Computed values

| Formula | Space group | Functional | Bulk modulus [GPa] |
|---|---|---|---|
| tetragonal intermetallic Ta$_3$WMn$_2$ | P4/mmm, tetragonal | PBEsol | 257 |
| monoclinic titanium boride Ti$_2$B | C2/m, monoclinic | r2SCAN | 159 |
| orthorhombic VSnS$_3$Se | Ima2, orthorhombic | PBEsol | 37 |
| monoclinic potassium tin telluride K$_2$Sn$_3$Te$_5$ | C2/m, monoclinic | PBEsol | 20 |
| monoclinic Pt$_3$S$_3$TeSe$_2$ | Cm, monoclinic | rVV10 | 49 |
| Y3Si | Pnma | SevenNet-l3i5 (machine-learned potential) | 57 |
| rhombohedral Al$_5$P$_3$AsSb | R3m, rhombohedral | PBEsol | 75 |
| hexagonal intermetallic MgFe$_2$ | P6$_3$/mmc, hexagonal | PET-OMat-S (machine-learned potential) | 92 |
| BaCaCdPAs | Cmc21 | r2SCAN | 46 |
| Nb2CrMn | Fm-3m | PET-OMat-S (machine-learned potential) | 201 |
| orthorhombic intermetallic Nb$_2$SnPb$_3$ | Fdd2, orthorhombic | PBEsol | 97 |
| MnFe2Co2 | Fmmm | MACE-MPA-0 (machine-learned potential) | 152 |
| monoclinic intermetallic HfZr$_3$Co$_4$Zn$_2$ | C2, monoclinic | PET-OMat-S (machine-learned potential) | 140 |
| tetragonal ordered Mg$_{0.75}$Zn$_{0.25}$Se | I-42m, tetragonal | PET-OMat-S (machine-learned potential) | 47 |
| Na3BaCa2Sb2Bi | Amm2 | PET-OMAD-S+D3(BJ) (machine-learned potential) | 34 |
| tetragonal intermetallic NiCu$_2$Al | I4/mmm, tetragonal | PBEsol | 169 |